Relaxed structures from a DFT study of Al on Ga's site next to Ca on Ga's site in GaN (P63mc)

They can include metastable forms, forms that only their symmetry keeps from distorting, and reference structures, such as a clean host or a free molecule. Many lattices were held, and may come from another functional. Learned potentials proposed many of the starting structures, and made any amorphous part.

A supercell with the defect (1 Al, 1 Ca, 76 Ga and 78 N atoms, net moment 1 μB), relaxed in HSE06:
156
Lattice="11.1438 -2.7574 5.1846 -1.592 -8.2721 10.3692 6.3679 -5.5148 -10.3692" pbc="T T T"
N 7.963 -6.439 -8.414
Ga 6.376 -7.349 -7.774
N 9.54 -7.36 -5.824
N 12.688 -7.365 -5.835
N 6.365 -7.347 -5.825
N 4.759 -4.609 -5.786
Ga 6.379 -9.184 -5.194
Ga 4.774 -6.442 -5.166
Ga 7.955 -6.435 -5.175
Ga 11.108 -6.427 -5.183
N 6.389 -9.18 -3.256
N 9.555 -9.191 -3.227
N 12.737 -9.191 -3.232
N 15.916 -9.194 -3.226
N 4.782 -6.445 -3.216
N 7.964 -6.435 -3.223
N 11.144 -6.435 -3.233
N 3.186 -3.682 -3.223
N 6.369 -3.677 -3.239
Ga 7.958 -10.107 -2.582
Ga 11.142 -10.113 -2.591
Ga 14.321 -10.114 -2.584
Ga 4.787 -10.041 -2.587
Ga 6.377 -7.356 -2.574
Ga 9.552 -7.354 -2.588
Ga 12.729 -7.356 -2.583
Ga 4.783 -4.6 -2.596
Ga 7.96 -4.593 -2.604
Ga 15.922 -7.352 -2.547
N 6.57 -12.984 -0.71
N 4.821 -9.854 -0.691
N 7.923 -10.085 -0.622
N 11.143 -10.105 -0.638
N 14.326 -10.109 -0.637
N 6.403 -7.355 -0.619
N 9.562 -7.351 -0.636
N 12.737 -7.352 -0.636
N 3.161 -7.304 -0.637
N 4.793 -4.609 -0.641
N 7.966 -4.591 -0.648
N 11.153 -4.601 -0.649
N 3.217 -1.884 -0.639
Ca 4.7 -11.983 -0.112
Ga 7.993 -11.953 -0.006
Ga 11.166 -11.942 0.003
Ga 14.333 -11.945 -0.004
Ga 9.542 -9.191 -0.001
Ga 12.734 -9.188 0.003
Ga 3.205 -9.134 -0.003
Al 6.377 -9.146 -0.013
Ga 4.792 -6.444 -0.008
Ga 7.973 -6.425 -0.003
Ga 11.148 -6.435 0.001
Ga 14.325 -6.434 0.014
Ga 3.203 -3.7 -0.001
Ga 6.373 -3.678 -0.01
Ga 9.559 -3.689 -0.03
Ga 1.645 -0.944 -0.003
N 9.544 -14.702 1.948
N 14.317 -11.937 1.94
N 6.371 -9.19 1.901
N 6.369 -3.678 1.95
N 9.549 -3.706 1.925
N 7.965 -11.949 1.956
N 11.149 -11.945 1.96
N 3.187 -9.186 1.954
N 9.552 -9.191 1.954
N 12.733 -9.186 1.954
N 1.588 -6.431 1.96
N 4.779 -6.437 1.951
N 7.963 -6.439 1.953
N 11.145 -6.435 1.956
N 3.189 -3.682 1.953
N 4.769 -11.955 2.125
Ga 6.368 -12.866 2.613
Ga 9.552 -12.863 2.59
Ga 12.74 -12.86 2.586
Ga 4.786 -10.111 2.602
Ga 7.95 -10.109 2.577
Ga 11.142 -10.106 2.591
Ga 14.323 -10.102 2.599
Ga 3.185 -7.351 2.589
Ga 6.368 -7.368 2.577
Ga 9.554 -7.356 2.59
Ga 12.737 -7.352 2.596
Ga 1.595 -4.593 2.589
Ga 4.776 -4.603 2.588
Ga 7.951 -4.61 2.577
Ga 11.151 -4.598 2.584
Ga 3.182 -1.842 2.589
Ga 6.349 -1.839 2.574
N 13.972 -15.827 4.413
N 9.56 -12.865 4.549
N 12.752 -12.864 4.548
N 1.599 -10.114 4.545
N 7.958 -10.107 4.54
N 11.142 -10.105 4.547
N 3.184 -7.352 4.541
N 6.362 -7.366 4.538
N 9.554 -7.353 4.547
N 12.732 -7.342 4.549
N 1.595 -4.592 4.536
N 4.769 -4.602 4.543
N 7.925 -4.631 4.537
N 11.146 -4.587 4.545
N 6.388 -12.877 4.575
N 4.778 -10.094 4.567
Ga 12.614 -14.669 5.217
Ga 4.779 -11.948 5.163
Ga 7.965 -11.942 5.189
Ga 11.147 -11.935 5.185
Ga 3.186 -9.186 5.19
Ga 6.368 -9.197 5.193
Ga 9.548 -9.194 5.183
Ga 12.724 -9.173 5.191
Ga 7.948 -6.47 5.186
Ga 1.601 -6.426 5.177
Ga 4.775 -6.441 5.179
Ga 11.148 -6.436 5.187
Ga 9.521 -3.796 5.215
Ga 3.18 -3.68 5.188
Ga 6.348 -3.688 5.187
N 12.731 -14.706 7.144
N 7.968 -11.942 7.146
N 11.15 -11.945 7.14
N 3.182 -9.187 7.143
N 6.375 -9.191 7.148
N 9.554 -9.19 7.14
N 1.613 -6.42 7.12
N 4.784 -6.432 7.131
N 7.965 -6.435 7.138
N 11.143 -6.431 7.14
Ga 9.558 -12.868 7.77
Ga 12.747 -12.859 7.78
Ga 1.598 -10.118 7.781
Ga 4.774 -10.114 7.767
Ga 7.967 -10.106 7.785
Ga 11.143 -10.107 7.784
Ga 0.059 -7.383 7.769
Ga 6.369 -7.351 7.774
Ga 9.556 -7.355 7.782
Ga 3.193 -7.348 7.781
N 4.779 -10.114 9.722
N 7.971 -10.104 9.749
N 11.143 -10.107 9.743
N 9.559 -7.355 9.74
N 3.234 -7.345 9.731
N 6.382 -7.346 9.722
Ga 6.358 -9.182 10.339
Ga 11.15 -11.956 10.359
Ga 3.188 -9.187 10.357
Ga 9.563 -9.184 10.396
N 11.148 -11.97 12.302
N 6.34 -9.179 12.294
N 9.55 -9.189 12.394
Ga 7.914 -10.136 12.833
